With PBEsol+SOC, we obtain for La₂TiTe (space group R3̄m) (using the La₂IrTe cell parameters) an electronic density of states near the Fermi level (within about 0.2 eV) of 1.450 states/eV per atom, a largest on-site spin moment of 1.219 Bohr magnetons and a magnitude of the largest atomic orbital magnetic moment of 0.026 Bohr magnetons. Calculations on Zr2InN (space group P63/mmc) (+1.5% uniaxial strain along [0001]) with HSE yield an electronic density of states near the Fermi level (within about 0.2 eV) of 0.330 states/eV per atom, an energy relative to the unstrained structure of 2.135 meV/atom and a tension-positive uniaxial stress of 2.573 GPa. Calculations on Cs4Hg2PAs (space group P-6m2) with TM yield an electronic density of states near the Fermi level (within about 0.2 eV) of 0.932 states/eV per atom. With WC, we obtain for IrCu₇ (space group Fm3̄m) an electronic density of states near the Fermi level (within about 0.2 eV) of 0.472 states/eV per atom. With r²SCAN, we obtain for TaZrC (space group P3m1) (on the lattice of HfZrC) an electronic density of states near the Fermi level (within about 0.2 eV) of 1.077 states/eV per atom, an average vF of 2.484 10⁵ m/s, a Drude plasma energy ħω_p averaged over directions of 3.947 eV, an unscreened plasma energy in the basal plane of 3.878 eV, a Drude plasma energy ħω_p along the c axis of 4.081 eV and a bulk resistivity × MFP, directional mean of 9.453 10⁻¹⁶ Ω m². Calculations on WNbCN (space group Pmma) (using the TaNbCN cell parameters) with GGA-PBEsol yield an electronic density of states near the Fermi level (within about 0.2 eV) of 0.293 states/eV per atom. Calculations on SnGe5Si2 (space group Cmm2) (+1.5% biaxial strain in the (001) plane) with GFN1-xTB (tight binding) yield an electronic density of states near the Fermi level (within about 0.2 eV) of 0.041 states/eV per atom, an energy relative to the unstrained structure of 3.387 meV/atom and an average in-plane stress (tensile positive) of 1.451 GPa. Calculations on BaLa₂YRu (space group P4/mmm) with r²SCAN yield an electronic density of states near the Fermi level (within about 0.2 eV) of 0.963 states/eV per atom, a Drude plasma energy ħω_p averaged over directions of 2.777 eV, an unscreened plasma energy in the basal plane of 2.792 eV, a Drude plasma energy ħω_p along the c axis of 2.748 eV, a bulk resistivity × MFP, directional mean of 22.80 10⁻¹⁶ Ω m² and a (ρλ)_ab of 23.22 10⁻¹⁶ Ω m². Calculations on In₂Te (space group C2/m) (-3% (001) biaxial strain) with GGA-PBEsol yield an electronic density of states near the Fermi level (within about 0.2 eV) of 0.327 states/eV per atom, an energy relative to the unstrained structure of 10.32 meV/atom and an average in-plane stress (tensile positive) of -1.627 GPa. Calculations on YPdZnGa₂ (space group I4̄m2) with GGA-PBEsol yield an electronic density of states near the Fermi level (within about 0.2 eV) of 0.542 states/eV per atom, a shear modulus (VRH average) of 31.94 GPa, an aggregate Young's modulus Y (VRH) of 86.94 GPa, a C11 of 123.6 GPa, a C12 of 85.61 GPa and a C13 of 94.16 GPa. With HSE06+D3(BJ), we obtain for TaNb3Se2 (space group P4mm) (-3% biaxial strain in the (001) plane) an electronic density of states near the Fermi level (within about 0.2 eV) of 0.365 states/eV per atom, an energy relative to the unstrained structure of 45.63 meV/atom and an average in-plane stress (tensile positive) of -14.72 GPa. With TM, we obtain for Hf₆N₂O (space group P3̄1m) an electronic density of states near the Fermi level (within about 0.2 eV) of 0.670 states/eV per atom. Calculations on Rh₂CuAl (space group Fm3̄m) with LDA yield an electronic density of states near the Fermi level (within about 0.2 eV) of 0.990 states/eV per atom and an average vF of 3.472 10⁵ m/s. Calculations on SrAl (space group Cmcm) with GGA-PBEsol yield an electronic density of states near the Fermi level (within about 0.2 eV) of 0.943 states/eV per atom, an average vF of 3.042 10⁵ m/s, a Drude plasma energy ħω_p averaged over directions of 2.876 eV and a bulk resistivity × MFP, directional mean of 23.18 10⁻¹⁶ Ω m². Calculations on Si2CGe (space group P63mc) (-1.5% biaxial strain in the (0001) plane) with HSE yield an electronic density of states near the Fermi level (within about 0.2 eV) of 0.143 states/eV per atom. With HISS, we obtain for TiNbGe₄ (space group F222) an electronic density of states near the Fermi level (within about 0.2 eV) of 0.257 states/eV per atom. With HSEsol, we obtain for Ir₂ZnGe (space group Fm3̄m) (using the Ni₂ZnGe cell parameters) an electronic density of states near the Fermi level (within about 0.2 eV) of 0.186 states/eV per atom and an average vF of 5.961 10⁵ m/s. Calculations on ZrScInAl (space group I4/mmm) with vdW-DF3-opt2 yield an electronic density of states near the Fermi level (within about 0.2 eV) of 0.856 states/eV per atom. With GGA-PBEsol, we obtain for OsPt5 (space group Cmmm) an electronic density of states near the Fermi level (within about 0.2 eV) of 1.292 states/eV per atom. With r²SCAN, we obtain for BaRuNiAs₂ (space group I4̄m2) an electronic density of states near the Fermi level (within about 0.2 eV) of 0.794 states/eV per atom. Calculations on NbRh3 (space group Pm-3m) (+3% biaxial strain in the (110) plane, other dimensions held) with r2SCAN+rVV10 yield an electronic density of states near the Fermi level (within about 0.2 eV) of 0.580 states/eV per atom and an average vF of 5.071 10⁵ m/s. With GGA-PBEsol, we obtain for PdNi₂Sn₄ (space group R3̄m) (under an applied pressure of 8 GPa) an electronic density of states near the Fermi level (within about 0.2 eV) of 0.315 states/eV per atom. With GGA-PBEsol, we obtain for PtPdNi₄ (space group F4̄3m) (using the MnPdNi₄ cell parameters) an electronic density of states near the Fermi level (within about 0.2 eV) of 1.680 states/eV per atom, a spin polarization ratio near the Fermi energy of -70.69 % and a largest on-site spin moment of 0.681 Bohr magnetons. Calculations on HfNb₂S₆ (space group P3̄1m) with LDA yield an electronic density of states near the Fermi level (within about 0.2 eV) of 0.472 states/eV per atom. With v2-sregTM, we obtain for Ti₃In (space group I4/mmm) an electronic density of states near the Fermi level (within about 0.2 eV) of 0.893 states/eV per atom and an average vF of 2.461 10⁵ m/s. With vdW-DF2, we obtain for BaSrPdGa (space group R3m) (under an applied pressure of 2 GPa) an electronic density of states near the Fermi level (within about 0.2 eV) of 1.074 states/eV per atom and an average vF of 2.967 10⁵ m/s. Calculations on Fe7Ga (space group I4/mmm) with GGA-PBEsol yield an electronic density of states near the Fermi level (within about 0.2 eV) of 1.023 states/eV per atom, a spin polarization ratio near the Fermi energy of 0.31 %, a shear modulus (VRH average) of 83.58 GPa, an aggregate Young's modulus Y (VRH) of 211.9 GPa, a C11 of 296.1 GPa and a C13 of 137.9 GPa. Calculations on WRh (space group Pmma) with r2SCAN+SOC yield an electronic density of states near the Fermi level (within about 0.2 eV) of 0.719 states/eV per atom and an average vF of 4.948 10⁵ m/s. Calculations on Ti₂MoNbRu₄ (space group P4/mmm) with HSEsol+SOC yield an electronic density of states near the Fermi level (within about 0.2 eV) of 0.689 states/eV per atom. Calculations on Zr₂AlC (space group R3̄m) with GGA-PBEsol yield an electronic density of states near the Fermi level (within about 0.2 eV) of 0.358 states/eV per atom, an average vF of 4.570 10⁵ m/s, a Drude plasma energy ħω_p averaged over directions of 3.849 eV, an unscreened plasma energy in the basal plane of 4.422 eV, a Drude plasma energy ħω_p along the c axis of 2.307 eV and a bulk resistivity × MFP, directional mean of 18.29 10⁻¹⁶ Ω m². With GGA-PBEsol, we obtain for Hf₂ZrAg (space group P4/mmm) an electronic density of states near the Fermi level (within about 0.2 eV) of 0.740 states/eV per atom, an average vF of 3.233 10⁵ m/s, a shear modulus (VRH average) of 51.20 GPa, an aggregate Young's modulus Y (VRH) of 134.0 GPa, a C11 of 194.4 GPa and a C12 of 54.04 GPa. With GGA-PBEsol, we obtain for Hf₅GaN₄ (space group I4/m) (under an applied pressure of 6 GPa) an electronic density of states near the Fermi level (within about 0.2 eV) of 0.304 states/eV per atom.